Within HSE06 (partly with r²SCAN force constants) + T-matrix and Boltzmann transport, Ag_Si in 4H-SiC (4H polytype, hexagonal (h) Si site, neutral, 3 unpaired electrons, 1e20 defects/cm³, averaged over directions) (remark: the same calculation in r2SCAN missed its lab check; leaves out scattering by the defect's spin or reorientation; from a small supercell, whose images affect the defect strongly) is found to have a phonon thermal conductivity at 300 K with the defect's mass mismatch but unchanged force constants of 187 W/(m·K) and a lattice thermal conductivity at 300 K with defect scattering from force-constant changes only of 247 W/(m·K).